DFT results

r²SCAN gives AgZn<sub>5</sub> in P-62m, #189 a B<sub>0</sub> of 101 GPa.

r²SCAN gives CrRuIr<sub>2</sub> in P4/mmm, #123 (remark: doubtful) a B<sub>0</sub> of 280 GPa.

HSE gives Ca<sub>4</sub>PSe<sub>2</sub>Cl in I4/mmm, #139 a B<sub>0</sub> of 46 GPa.

HSEsol+SOC gives rocksalt GaP in Fm-3m, #225 a B<sub>0</sub> of 109 GPa. Experiment gives GaP (F-43m) a bulk modulus of 89.3 GPa.

HSE predicts that WNi4 in I4/m has a B<sub>0</sub> of 257 GPa.

PET-MAD-S 1.6 (machine-learned potential) gives ZrTa<sub>3</sub>C<sub>2</sub> in C2/m, #12 a B<sub>0</sub> of 207 GPa.

vdW-DF-C09 gives La<sub>2</sub>GeBr<sub>2</sub> in P-3m1, #164 a B<sub>0</sub> of 33 GPa.

HSE gives MgZrN<sub>2</sub> in P3m1, #156 a B<sub>0</sub> of 181 GPa.

MACE-MPA-0 (machine-learned potential) gives RbNa<sub>5</sub>As<sub>2</sub> in P3m1, #156 a B<sub>0</sub> of 15 GPa.

SevenNet-0 (machine-learned potential) predicts that Fe6In2SnSb in P-6m2 has a B<sub>0</sub> of 100 GPa.

GGA-PBEsol gives Co<sub>3</sub>PdNi<sub>2</sub> in P2/m, #10 a B<sub>0</sub> of 226 GPa.

EAM (force field) gives FePtCu<sub>2</sub> in I-4m2, #119 a B<sub>0</sub> of 155 GPa.

MACE-MPA-0+D3(BJ) (machine-learned potential) gives Mg<sub>4</sub>Zn<sub>3</sub>O<sub>7</sub> in R3m, #160 a B<sub>0</sub> of 170 GPa.

MACE-MPA-0 (machine-learned potential) predicts that TiMn<sub>2</sub>Cd in P4/mmm, #123 has a B<sub>0</sub> of 100 GPa.

PET-OMAD-S (machine-learned potential) gives Mo<sub>6</sub>SnPb in Pm-3, #200 a B<sub>0</sub> of 220 GPa.

MACE-MPA-0 (machine-learned potential) gives BeAg2SnTe4 in Ama2 a B<sub>0</sub> of 39 GPa.

MACE-MPA-0 (machine-learned potential) predicts that Na2LiCoH6 in P-3m1 has a B<sub>0</sub> of 32 GPa.

HSE predicts that orthorhombic PdSi has a B<sub>0</sub> of 167 GPa.

SevenNet-0 (machine-learned potential) gives Ca<sub>2</sub>V<sub>2</sub>Ni<sub>11</sub>Pd in I4/mmm, #139 a B<sub>0</sub> of 132 GPa.

PET-OMat-S (machine-learned potential) gives NiGe<sub>2</sub>SeTe<sub>2</sub> in I4/mmm, #139 (remark: not the ground state) a B<sub>0</sub> of 46 GPa.

SevenNet-0 (machine-learned potential) predicts that BaZn2O3 in Immm has a B<sub>0</sub> of 109 GPa.

GGA-PBEsol gives B<sub>2</sub>AsN in R3m, #160 (remark: doubtful: the cell is unstable against strain in DFT) a B<sub>0</sub> of 191 GPa.

r²SCAN predicts that TlLaIn<sub>2</sub>Cl<sub>6</sub> in R3, #146 (remark: doubtful: it relaxed to a cell whose proportions differ from the given one's by over 8%) has a B<sub>0</sub> of 9 GPa.

GGA-PBEsol gives CoGeO<sub>3</sub> in R32, #155 a B<sub>0</sub> of 214 GPa.

GGA-PBEsol predicts that SrFeCr2O8 in P-3m1 has a B<sub>0</sub> of 75 GPa.

GGA-PBEsol predicts that Y<sub>4</sub>CGa<sub>2</sub> in I4/mmm, #139 has a B<sub>0</sub> of 71 GPa.

PET-OMat-S (machine-learned potential) predicts that SrCaNI in P6<sub>3</sub>mc, #186 has a B<sub>0</sub> of 45 GPa.

PET-OMat-S (machine-learned potential) gives Au<sub>4</sub>Si<sub>3</sub>Sb in I4/mmm, #139 a B<sub>0</sub> of 86 GPa.

PET-OMat-S (machine-learned potential) predicts that Ti<sub>2</sub>Cu<sub>2</sub>GeSiSb<sub>2</sub> in P-4m2, #115 has a B<sub>0</sub> of 96 GPa.

SevenNet-0+D3(BJ) (machine-learned potential) gives Sr<sub>3</sub>Sc<sub>4</sub>O<sub>9</sub> in R3, #146 a B<sub>0</sub> of 132 GPa.

PET-OMat-S (machine-learned potential) gives Pd<sub>4</sub>AuCuSn<sub>2</sub> in Pmmm, #47 a B<sub>0</sub> of 129 GPa.

PET-OMat-S (machine-learned potential) gives MoFeIrGe in R3m, #160 a B<sub>0</sub> of 192 GPa.